Computed values

tetragonal MnBaC (space group P4/nmm, No. 129) by r²SCAN with spin-orbit coupling, self-consistent => self-consistent anisotropy constant K in r2SCAN 2.04 MJ/m³, self-consistent anisotropy energy per magnetic atom in r2SCAN 0.7797 meV
rhombohedral PdNiF$_6$ (space group R-3, No. 148) by r²SCAN+U => shear modulus 35 GPa, Young's modulus 85 GPa
orthorhombic GaAsS3 (space group Cmc21) by rev-vdW-DF2 => density 3.68 g/cm³
cubic V$_2$Al$_3$Y$_3$O$_{12}$ (space group Ia-3d, No. 230) by r²SCAN+U => volume 11.3 Å³/atom
Fe5Co6Si (space group Immm), u: 5.6, j: 0.5, double counting: fixed, bands: pbesol, kelvin: 600 by PBEsol+DMFT at 600 K with U = 5.6 eV, J = 0.5 eV and a fixed double counting => magnetic ions' share of the states at the poorer edge of the gap by DMFT, taken as 0 if there is no gap or a wide band sets it 0.00 %
orthorhombic CdSr$_3$S$_4$ (space group Pmmm, No. 47) by derived from AFQMC on cohesion (with the RPA's size correction) => correlation contribution to the cohesive energy 1.26 eV per atom
rhombohedral Rh$_{12}$BaSi$_6$ (space group R-3m, No. 166) by r²SCAN => shear modulus 64.9 GPa, Young's modulus 172 GPa
hexagonal Bi$_2$ZnZr$_6$ (space group P-62m, No. 189) by r²SCAN => density 8.36 g/cm³, energy above competing phases -44 meV/atom, cohesive energy 4.88 eV/atom, states at Fermi level 0.46 per eV per atom